{"compound": "orthorhombic Cs₃Mn₂Fe₄As₆", "space_group": "No. 71", "system": "transition: Néel", "method": "PBE linear response", "Curie-Weiss temperature from linear response [K]": -1751}
{"compound": "tetragonal Tl₂HgTe₄", "space_group": "No. 122", "system": "spin-unpolarized", "method": "r²SCAN+rVV10", "formation enthalpy [eV per atom]": -0.1}
{"compound": "orthorhombic CeRuOs", "space_group": "No. 74", "method": "r²SCAN", "atomic volume [Å^3/atom]": 18}
{"compound": "rhombohedral KAcTi₂O₆", "space_group": "No. 160", "method": "HSE", "calculated VBM–CBM gap [eV]": 3.4}